First-principles data

Formula; Space group; System; Theory; Remark; Isotropic ⁴⁷Ti hyperfine coupling a [MHz]
monoclinic HfO2; P21/c; Ti on Hf's site next to Zr on Hf's site, charge -2, spin 1, about C1 symmetry, nucleus: Ti with 7 O at 2.14 to 2.34 Å, part of the defect and with the most spin; r2SCAN on HSE06 geometries; "transition-metal guests' couplings missed their lab check; much of the isotropic part may be the PAW potential's error; the orbital term is left out, and may be large; in a test radical the isotropic part was over 25% off the all-electron value"; 19.6